Simulation summary

When an In atom (neighbours O at 2.14, 2.18, 2.19, 2.20, 2.26 and 2.28 Å; nearest metal In at 2.95 Å) in amorphous In-Zn-O with In:Zn = 2:1 (quenched, defect-free, sample ID 6) is calculated with HSE06 ΔSCF on r2SCAN geometries (remark: not checked against measurements; a learned potential made the glass), the indium 3d core-level binding energy minus its mean value in the film without defects is -0.17 eV.
We ran r2SCAN meta-GGA on ordered Sn-for-Ge substitution (1 per 2 Ge sites) in Ge [Fd3̄m, cubic] (GeSn (F4̄3m), uncharged cell) (remark: good to about 1 Å³) and found that its volume change per Sn atom relative to the pure host is 11.8 Å3.